| Crystal | Symmetry | Case | Theory | Remark | Work function [eV] |
|---|---|---|---|---|---|
| BaAuGe | - | slab cut parallel to the (11$\bar{2}$0) plane, ~9 Å thick, indexed on the ordered crystal's axes, outermost Ba replaced by Ca | DFT-PBEsol | - | 3.88 |
| Co$_2$PtNi$_3$Al$_6$ | P2/m | (100) face, film 6.1 angstroms in thickness | DFT-HSE06 | - | 4.79 |
| Mg$_6$Pt$_5$Ag | - | slab cut parallel to the (001) plane, ~14 Å thick ({101} of the parent tetragonal lattice), outermost Mg replaced by Cd | HISS | - | 4.53 |
| In2AuCoSb2 | - | (11-20) film, about 9 Å thick (on the ordered crystal's own axes), with Ga for the outermost In | DFT-HSE06 | - | 4.55 |
| Zr$_5$Zn$_4$Ga | P4/mmm | (110) face, film 8.7 angstroms in thickness | DFT-PBEsol | - | 3.88 |
| Ge$_9$C | R3m | (11$\bar{2}$0) face, film 5.8 angstroms in thickness | DFT-PBEsol | - | 4.42 |
| YNi$_2$Zn | Pmma | (001) face, film 19.6 angstroms in thickness | SG4 | - | 3.38 |
| Sr2MgSn | Fm-3m | (110) surface, 11.3 Å film | DFT-r2SCAN | - | 2.85 |
| LaIrSbO | P4/nmm | (100) face, film 6.3 angstroms in thickness | DFT (LDA) | - | 3.79 |
| SrNi$_2$Ga$_2$ | Fddd | (001) face, film 9.4 angstroms in thickness | DFT-HSE06 | - | 3.32 |
| Mg$_2$YNi | - | slab cut parallel to the (001) plane, ~12 Å thick, indexed on the ordered crystal's axes, outermost Mg replaced by In | DFT-HSE06 | - | 3.96 |
| VRu | - | slab cut parallel to the (110) plane, around 8 angstroms thick, outermost ruthenium swapped out for manganese | DFT-PBEsol | doubtful | 4.57 |
| Sc3BC3 | P4/mmm | (110) surface, 9.3 Å film | DFT (LDA) | - | 4.13 |
| theta-CuGa$_2$ | P4/mmm | (001) face, film 11.5 angstroms in thickness | DFT-HSE06 | doubtful | 4.74 |
| RuRhCo | I4mm | (100) face, film 9.2 angstroms in thickness | DFT-r2SCAN | doubtful | 4.52 |
| AuCu$_2$In$_4$ | - | slab cut parallel to the (100) plane, ~11 Å thick, indexed on the ordered crystal's axes, outermost In replaced by Sn | optB88-vdW | - | 4.53 |